Simulation summary

CaCuCl4, nanosheet
functional: GGA-PBEsol
WF: 6.69 eV

NaCoInF6 (P321, trigonal)
functional: PBE+U
magnetization M: 0.33 μB per atom

Sn2SSe2Te, nanosheet, constrained to the Zr2SSe2Te lattice
functional: optB86b-vdW
remark: doubtful
WF: 5.37 eV

Pb2HfRuO6 (P4/mmm, tetragonal)
functional: optB88-vdW
calculated band gap: 0.00 eV

BaPbZr2O6 (I4mm), +1% uniaxial strain along [100]
functional: GGA-PBEsol
strain energy per atom: 0.835 meV per atom
uniaxial stress σ (positive in tension): 2.018 GPa

PtNi3Al4 (Cmmm, orthorhombic)
functional: GGA-PBE
electronic density of states near the Fermi level (within about 0.2 eV): 0.400 states/eV per atom

MgPb2S2Se (Imm2, orthorhombic)
functional: MACE-MPA-0 (machine-learned potential)
ΔH_f: -0.76 eV/atom

ZrTa2 (I4/mmm)
functional: DFT-LDA
average volume per atom: 18.6 Å³/atom